Simulation summary

Task: estimate the RPBE//rev-vdW-DF2 result for the reaction HCN* → CN* + H* on Si-terminated tetragonal MoSi2(112) (remark: not checked against measurements; the surface itself rearranges).
Answer: reaction energy with each species adsorbed separately -0.28 eV